We ran r²SCAN+rVV10 on rescaled rev-vdW-DF2 geometries on the Br_Ni substitutional defect 3.8 Å beneath the Ni-terminated (100) surface of δ-Ni2Si (unit cell with b < a < c, Br leaves the site during geometry optimization) (remark: the same calculation in rev-vdW-DF2 missed its lab check on pure metals; the clean slab may be magnetic) and found that its formation energy of substitutional Br on the Ni site, with μ_Br from gas-phase HBr − ½ H2 and μ_Ni from ferromagnetic bulk Ni is 4.93 eV. When F_Si in TaSi2(10-12) (Si termination, depth 0.4 Å) (fluorine relaxes away from the ideal site) is calculated with r²SCAN+rVV10 on rescaled rev-vdW-DF2 geometries (remark: the same calculation in rev-vdW-DF2 missed its lab check on pure metals), the substitution energy of F for Si (F referenced to gas-phase HF minus ½ H2, Si to solid Si) is -0.94 eV and the segregation energy relative to the equivalent site 4.2 Å below the surface (negative if this site is favored) is -3.97 eV. When one ruthenium atom incorporated substitutionally on the silicon sublattice of tetragonal MoSi2 at 4.5 Å below the Mo/Si-terminated (110) surface is calculated with rev-vdW-DF2 (remark: this method missed its lab check on pure metals), the E_sub (Ru replacing Si, solid Ru and Si as references) is 3.12 eV. When Si_Ti in Ti(0001) (site depth 4.5 Å) is calculated with r²SCAN+rVV10 on rescaled rev-vdW-DF2 geometries (remark: the same calculation in rev-vdW-DF2 missed its lab check on pure metals; magnetic, but relaxed without spin), the E_sub (Si replacing Ti, solid Si and Ti as references) is -1.79 eV. When W_Ru in Ru(10-10) (site depth 3.0 Å) is calculated with r²SCAN+rVV10 on rescaled rev-vdW-DF2 geometries (remark: the same calculation in rev-vdW-DF2 missed its lab check on pure metals), the E_sub (W replacing Ru, solid W and Ru as references) is -0.41 eV and the segregation energy relative to the equivalent site 4.6 Å below the surface (negative if this site is favored) is -0.21 eV. We ran BEEF-vdW on rescaled rev-vdW-DF2 geometries on Ge_Ir in Ir(100) (site depth 1.8 Å) (remark: the same calculation in rev-vdW-DF2 missed its lab check on pure metals; the real surface reconstructs, unlike this one; metastable, as the impurity lies over 1 eV lower away from the site) and found that its E_sub (Ge replacing Ir, solid Ge and Ir as references) is 0.38 eV and its segregation energy relative to the equivalent site 3.8 Å below the surface (negative if this site is favored) is -0.14 eV. We ran RPBE on rescaled rev-vdW-DF2 geometries on Br in place of one Al atom 2.8 Å below the Al-terminated RuAl(100) surface (remark: the same calculation in rev-vdW-DF2 missed its lab check on pure metals) and found that its substitution energy of Br for Al (Br referenced to gas-phase HBr minus ½ H2, Al to solid Al) is 5.06 eV and its segregation energy relative to the equivalent site 5.8 Å below the surface (negative if this site is favored) is 0.00 eV. We ran r²SCAN on Mo substituted at the W position in non-crystalline W39Si23N38 (unweighted average over sites) (remark: not checked against measurements; a learned potential made the glass) and found that its energy of substitution with Mo and W chemical potentials taken from the bulk elements is -0.38 eV. We ran BEEF-vdW on rescaled rev-vdW-DF2 geometries on substitutional C at the Rh site 4.3 Å below the Al/Rh-terminated RhAl(110) surface (carbon relaxes away from the ideal site) (remark: the same calculation in rev-vdW-DF2 missed its lab check on pure metals) and found that its substitution energy E_subst with CH4 gas minus 2 H2 as the C source and solid Rh as the Rh sink is 6.67 eV. When Ru in place of one Rh atom 4.5 Å below the stepped Rh(211) surface is calculated with BEEF-vdW on rescaled rev-vdW-DF2 geometries (remark: the same calculation in rev-vdW-DF2 missed its lab check on pure metals), the E_sub (Ru replacing Rh, solid Ru and Rh as references) is 0.06 eV. When Al_Cu in Cu(110) (site depth 3.7 Å) is calculated with RPBE on rescaled rev-vdW-DF2 geometries (remark: the same calculation in rev-vdW-DF2 missed its lab check on pure metals), the E_sub (Al replacing Cu, solid Al and Cu as references) is -0.66 eV. We ran rev-vdW-DF2 on F in place of one Si atom 0.3 Å below the Si-terminated C49-TiSi2(021) surface (axes a < c < b, F relaxes off the site) (remark: this method missed its lab check on pure metals; the real surface would probably be partly covered by its own adatoms) and found that its substitution energy of F for Si (F referenced to gas-phase HF minus ½ H2, Si to solid Si) is -0.91 eV and its segregation energy relative to the equivalent site 5.1 Å below the surface (negative if this site is favored) is -2.99 eV.